Simulation summary

half-Heusler GdNiSb, zirconium incorporated on the gadolinium sublattice (Zr_Gd), 1 in every 8 substituted
functional: hybrid DFT (HSE06)
remark: doubtful: the k-mesh, or the interpolation on it, may be too coarse
net spin magnetic moment per cell: 50 μB

Sr4Zn2AlSi5 in P-6m2, Ga substituting for Zn, 1 in 6
functional: DFT (r2SCAN)
remark: doubtful: the cells may differ in a second way, such as a distortion that only some of them made, so their differences needn't come from the stated change
cell length a: 4.208 Å
lattice parameter c: 18.72 Å